Calculated properties

At the a photovoltaic cell's simulation (drift-diffusion from r2SCAN+rVV10 and HSE06, with an input set by hand) level, ordered Hg₀.₅Zn₀.₅S (I4̄2d) (light: 638, lifetime: 1, gap: HSE06, bands: semilocal, shift: 0.12) (remark: with an input set by hand) shows a cell efficiency under the laser at 638 nm of 53.0 %, an open-circuit voltage under the laser at 638 nm of 1.37 V, a short-circuit current per watt under the laser at 638 nm of 463 mA/W and a fill factor under the laser at 638 nm of 83 %.
At the a photovoltaic cell's simulation (drift-diffusion, with HSE06's gap and AMSET on r2SCAN's bands) level, BiSbS₃ (Pnma) shows a cell efficiency under the laser at 638 nm of 34.4 %, a fill factor under the laser at 638 nm of 80 %, a short-circuit current per watt under the laser at 638 nm of 491 mA/W and an open-circuit voltage under the laser at 638 nm of 0.88 V.
According to a photovoltaic cell's simulation (drift-diffusion, with HSE06's gap and AMSET on r2SCAN's bands), ordered ZnGaAlAs₂Se₀.₅S₀.₅ (P3m1) (light: 638, lifetime: 1, gap: HSE06, bands: semilocal) has a cell efficiency under the laser at 638 nm of 55.2 %, an open-circuit voltage under the laser at 638 nm of 1.42 V, a short-circuit current per watt under the laser at 638 nm of 488 mA/W and a fill factor under the laser at 638 nm of 80 %.
According to a photovoltaic cell's simulation (drift-diffusion, with HSE06's gap and AMSET on r2SCAN's bands), Te-I has a cell efficiency under the laser at 638 nm of 4.6 %, a fill factor under the laser at 638 nm of 51 %, a short-circuit current per watt under the laser at 638 nm of 515 mA/W and an open-circuit voltage under the laser at 638 nm of 0.17 V.
At the a photovoltaic cell's simulation (drift-diffusion, with HSE06's gap and AMSET on r2SCAN's bands) level, ordered Cd₀.₂₅Zn₀.₇₅SiAs₂ (P1) shows a cell efficiency under the laser at 638 nm of 52.2 %, a fill factor under the laser at 638 nm of 82 %, a short-circuit current per watt under the laser at 638 nm of 490 mA/W and an open-circuit voltage under the laser at 638 nm of 1.30 V.
According to a photovoltaic cell's simulation (drift-diffusion, with HSE06's gap and AMSET on r2SCAN's bands), HgBeTe₂ (I4̄2d) (light: 638, lifetime: 1, gap: HSE06, bands: semilocal) has a cell efficiency under the laser at 638 nm of 44.5 %, an open-circuit voltage under the laser at 638 nm of 1.17 V, a short-circuit current per watt under the laser at 638 nm of 458 mA/W and a fill factor under the laser at 638 nm of 83 %.
At the a photovoltaic cell's simulation (drift-diffusion, with HSE06's gap and AMSET on r2SCAN's bands) level, Sr4Sb2Te (I-42d) (light: 638, lifetime: 1, gap: HSE06, bands: semilocal) shows a cell efficiency under the laser at 638 nm of 39.0 %, an open-circuit voltage under the laser at 638 nm of 1.25 V, a short-circuit current per watt under the laser at 638 nm of 452 mA/W and a fill factor under the laser at 638 nm of 69 %.